reactant complex of the gas-phase protolysis TaHCp2(OH)2 + H2O → TaCp2(OH)3 + H2, singlet; ωB97X-D3(BJ); interatomic distance for the H-H bond made in the reaction 3.62 angstrom; H–H Mayer bond order (bond formed in the reaction) 0.00
activated complex through which H2 oxidatively adds to Mo(CH2CHCHCH2)2 in the gas phase to yield MoH2(CH2CHCHCH2)2, triplet path, step 1 of 2; ωB97X-D3(BJ); interatomic distance for the H–H bond that undergoes cleavage 0.77 angstrom; Mayer bond order of the hydrogen–hydrogen bond that breaks during the reaction 0.91; molybdenum–hydrogen distance of the shorter bond formed during the reaction 2.61 angstrom; molybdenum–hydrogen Mayer bond order for the shorter bond formed during the reaction 0.09; Mo–H bond length (longer bond formed by the reaction) 2.80 angstrom; Mayer bond order of the longer Mo-H bond formed in the reaction 0.08
reactant complex of the gas-phase protolysis TaH(NH2)2Cp2 + NH3 → Ta(NH2)3Cp2 + H2, singlet; ωB97X-D3(BJ); interatomic distance for the H-H bond made in the reaction 2.20 angstrom; H–H Mayer bond order (bond formed in the reaction) 0.00